Calculated properties

1. amorphous In-Sn-Zn oxide (In:Sn:Zn = 3:1:2): DD-PBE0 (remark: a learned potential made the glass; not checked against measurements) high-frequency relative permittivity (ε∞) 3.98
2. 2×1-reconstructed Si(100) slab with both atoms of every dimer singly F-terminated: r2SCAN on r2SCAN+rVV10 geometries optical dielectric constant ε∞ at the center of a thin slab, perpendicular to the surface 11.3
3. fluorinated anatase TiO2(001), with 4.7 terminal F per nm²: r2SCAN on r2SCAN+rVV10 geometries (remark: the real surface's full reconstruction is left out) optical dielectric constant ε∞ at the center of a thin slab, perpendicular to the surface 5.6
4. hydroxylated α-Al2O3(1-102), with 4.1 terminal OH and 4.1 bridging OH per nm²: r2SCAN on r2SCAN+rVV10 geometries optical dielectric constant ε∞ at the center of a thin slab, perpendicular to the surface 3.1
5. bare diamond(100), with symmetric dimers (2×1): r2SCAN on r2SCAN+rVV10 geometries optical dielectric constant ε∞ at the center of a thin slab, perpendicular to the surface 6.2
6. GaN(0001) surface with 3/4 of the topmost Ga atoms terminated by NH₂ and the remaining 1/4 by NH₃: r2SCAN on r2SCAN+rVV10 geometries (remark: the slab has an unscreened polarization field) optical dielectric constant ε∞ at the center of a thin slab, perpendicular to the surface 5.4
7. In-Ga-Sn-O in the amorphous phase, cation composition In:Ga:Sn = 4:1:1: DD-PBE0 (remark: a learned potential made the glass; not checked against measurements) high-frequency relative permittivity (ε∞) 3.93
8. (001)-oriented monoclinic ZrO₂ after surface hydroxylation (7.5 × 10¹⁴ OH/cm² in bridging sites): r2SCAN on r2SCAN+rVV10 geometries optical dielectric constant ε∞ at the center of a thin slab, perpendicular to the surface 4.6
9. amorphous InZnO_x with In/Zn = 1/1 (atomic ratio): r2SCAN (remark: a learned potential made the glass) high-frequency relative permittivity (ε∞) 4.53, density 6.32 g/cm³
10. amorphous Ga2O3: DD-PBE0 (remark: a learned potential made the glass) high-frequency relative permittivity (ε∞) 3.26